Computed values

Calculations on an O atom (bonded to 2 In and 1 Zn; to 2 In and 2 Zn without the defect; 2.97 Å from the defect) at interstitial H (charge +1; as a hydroxyl; nearest metals Zn at 2.6 Å, In at 2.7 Å, In at 2.8 Å, Ga at 3.2 Å and Ga at 3.2 Å) in a-InGaZnO4 at a low density of 5.53 g/cm³ with DFT (r2SCAN) (remark: such values missed their lab check; a learned potential made the glass; includes a lasting rearrangement of the glass) yield an oxygen-17 quadrupolar coupling C_Q of -4.72 MHz and an electric field gradient asymmetry parameter of 0.72.